Simulation summary

Within r²SCAN+rVV10, Ag$_3$Sn$_4$Se$_8$ (C2/m, monoclinic) is found to have a shear modulus of elasticity of 25 GPa and a Young's modulus of elasticity of 66 GPa. Within DFT-LDA, Pd$_5$Al$_2$Si (Pbam, orthorhombic) is found to have a shear modulus of elasticity of 53 GPa and a Young's modulus of elasticity of 145 GPa. Within r²SCAN+rVV10, ordered In$_{0.5}$Al$_{0.5}$N (Pmc2$_1$, orthorhombic) is found to have a shear modulus of elasticity of 85 GPa and a Young's modulus of elasticity of 218 GPa. Within r²SCAN+rVV10, C$_4$O$_2$N$_{10}$ (P2$_1$/c, monoclinic) is found to have a shear modulus of elasticity of 4 GPa and a Young's modulus of elasticity of 10 GPa. Bi2MgS4 (Fd-3m) was studied in r²SCAN+rVV10, where its shear modulus of elasticity equals 20 GPa and its Young's modulus of elasticity equals 53 GPa. TiTaN$_2$ (P4/mmm, tetragonal) was studied in r²SCAN+rVV10, where its shear modulus of elasticity equals 182 GPa and its Young's modulus of elasticity equals 463 GPa. Within DFT (r2SCAN), Ba$_2$PI (R$\bar{3}$m, rhombohedral) is found to have a shear modulus of elasticity of 16 GPa and a Young's modulus of elasticity of 39 GPa. BaSc$_2$F$_8$ (C2/m, monoclinic) was studied in DFT (r2SCAN), where its shear modulus of elasticity equals 41 GPa and its Young's modulus of elasticity equals 110 GPa. ordered Hf$_{0.125}$Zr$_{0.875}$ (Immm, orthorhombic) was studied in DFT (r2SCAN), where its shear modulus of elasticity equals 47 GPa and its Young's modulus of elasticity equals 121 GPa. TaCoB (Pmmn) was studied in DFT (r2SCAN), where its shear modulus of elasticity equals 182 GPa and its Young's modulus of elasticity equals 449 GPa. Within DFT (r2SCAN), FeB-type YNi (Pnma, orthorhombic) is found to have a shear modulus of elasticity of 23 GPa and a Young's modulus of elasticity of 64 GPa. Within r²SCAN+rVV10, MgS$_2$O$_7$ (P$\bar{1}$, triclinic) is found to have a shear modulus of elasticity of 25 GPa and a Young's modulus of elasticity of 59 GPa. D019 Fe$_3$Ge (P6$_3$/mmc, hexagonal) was studied in DFT (r2SCAN), where its shear modulus of elasticity equals 56 GPa and its Young's modulus of elasticity equals 147 GPa. ordered Mg$_{0.2}$Cd$_{0.8}$Te (I$\bar{4}$m2, tetragonal) was studied in DFT (r2SCAN), where its shear modulus of elasticity equals 14 GPa and its Young's modulus of elasticity equals 37 GPa. Within DFT (PBEsol), Y6GaS4 (Cmcm) is found to have a shear modulus of elasticity of 40 GPa and a Young's modulus of elasticity of 105 GPa. Nb$_7$Ga$_{24}$Pb (P4/mmm, tetragonal) was studied in DFT (r2SCAN), where its shear modulus of elasticity equals 65 GPa and its Young's modulus of elasticity equals 164 GPa.